SevenNet-l3i5 (machine-learned potential) run on RuTaO4 (space group Cmmm) finished: lowest optical phonon at the zone centre (negative if imaginary) = 88.47 cm⁻¹